r²SCAN+rVV10 run on H-Ge(110) surface with each top Ge atom singly terminated, etch step (*Ge)(*GeH)2GeH + HF(g) + HF(g) → (*Ge)(*GeH)2GeF + HF(g) + H2(g) (HF replacing H, with a second HF as the proton's relay), simulation cell of 1.36 nm² finished: interatomic distance between the newly bonded Ge and F atoms in the product = 1.78 angstrom
r²SCAN+rVV10 run on Si0.5Ge0.5(100)-(2×1) slab with every dimer atom bonded to a single H, etch step (*Ge)2GeF2 + HF(g) + H2O(g) → (*Ge)GeF3 + *GeH + H2O(g) (HF breaking the Ge-Ge back bond, with H2O as the proton's relay; once the site has reacted with 1 HF), surface area of 1.22 nm² per cell (remark: one random arrangement of the alloy) finished: new germanium–fluorine bond length in the product = 1.75 angstrom, new germanium–hydrogen bond length in the product = 1.54 angstrom